formula & system & method & result \\
\hline
gaseous YFCl2⁻ & doublet, anion of: dichlorofluoroyttrium & ωB97X-D3(BJ) & Y-F distance 2.019 Å; Y-Cl distance (center to ligand) 2.523 Å; Cl-Y-Cl angle 114 degrees; Cl-Y-F angle 111 degrees \\
gaseous YF2 & name: yttrium difluoride & ωB97X-D3(BJ) & Y-F distance (center to ligand) 1.978 Å; F-Y-F angle 117 degrees \\